First-principles data

With r²SCAN+rVV10, with independent particles, we obtain for LiPrIn2 (Fm-3m) a film's extinction coefficient k at 193 nm of 1.47, a film's refractive index n at 193 nm of 0.95 and a thickness for an optical density of 3 at 193 nm of 77 nm.

With r²SCAN, with independent particles, we obtain for PbAs3 (C2/m) a film's extinction coefficient k at 193 nm of 2.24, a film's refractive index n at 193 nm of 0.90 and a thickness for an optical density of 3 at 193 nm of 50 nm.

Calculations on Bi₅Se₅S₂ (C2/m, No. 12) with r²SCAN+rVV10, with independent particles yield a film's extinction coefficient k at 193 nm of 1.64 and a film's refractive index n at 193 nm of 0.95.

With r²SCAN, with independent particles, we obtain for Sc₂GeP (I4₁/amd, No. 141) a film's extinction coefficient k at 193 nm of 1.74 and a film's refractive index n at 193 nm of 1.59.

With r²SCAN, with independent particles, we obtain for Ni2MnIn (Fm-3m) a film's extinction coefficient k at 193 nm of 1.73, a film's refractive index n at 193 nm of 1.69 and a thickness for an optical density of 3 at 193 nm of 62 nm.

With r²SCAN with the gap of HSE06, with independent particles, we obtain for ordered Ba₀.₈Sr₀.₂O (I4/m, No. 87) a film's extinction coefficient k at 193 nm of 0.42 and a film's refractive index n at 193 nm of 2.27.

Calculations on La₂Ru₂Si₂C (C2/m, No. 12) with r²SCAN, with independent particles yield a film's extinction coefficient k at 193 nm of 1.95, a film's refractive index n at 193 nm of 1.77 and a thickness for an optical density of 3 at 193 nm of 55 nm.

Calculations on A15 V₃Ir with r²SCAN, with independent particles yield a film's extinction coefficient k at 193 nm of 2.62, a film's refractive index n at 193 nm of 1.39 and a thickness for an optical density of 3 at 193 nm of 41 nm.